Computed values

TlPb3SeS3 (Pm-3m); r2SCAN; volume per atom 26.9 Å^3/atom
Rb6OSe2 (P-3m1); HSE06+D3; volume per atom 30.4 Å^3/atom
MgAl3Te4I (P3m1); r2SCAN+rVV10; volume per atom 31.6 Å^3/atom
dicesium trisulfide (Cs2S3) (Cmc21); r2SCAN+rVV10; ΔHf -1.02 eV per atom
LiBeP (P4/nmm); LDA; 1/α at 30.4 nm (TDDFT) 338.5 nm; 1/α at 58.4 nm (TDDFT) 38.8 nm; TDDFT reflectance at 30.4 nm 0.14 %; TDDFT reflectance at 58.4 nm 6.2 %; optical penetration depth at 30.4 nm divided by that at 58.4 nm 8.7
Tl4(HAsO4)2·H2O (C2); r2SCAN+rVV10; ΔHf -1.14 eV per atom
α-lithium gallate; r2SCAN+rVV10; total magnetic moment per atom 0.00 Bohr magnetons per atom
NaHf3HF12 (C2/c); r2SCAN; mass density 7.13 g/cm3; E_coh 5.51 eV per atom